Compound; Symmetry; Theory; Result
Ti6AlBi2; P-62m; r²SCAN; "reflectance dip wavelength 400 nm; dip reflectivity R_dip 42 %"
Cs8I4Cl3F; R-3m; r2SCAN+rVV10; "average QTAIM atomic volume of Cs 40.6 Å3; average QTAIM atomic volume of I 61.8 Å3; average QTAIM atomic volume of Cl 39.4 Å3; average QTAIM atomic volume of F 23.1 Å3"
Ag2MnCl4; I-42m; r2SCAN+U+rVV10; heat of formation -0.96 eV atom⁻¹
Y(IO3)3; P21/c; r²SCAN; "minimum I–O interatomic distance 1.80 Å; minimum Y–O interatomic distance 2.29 Å"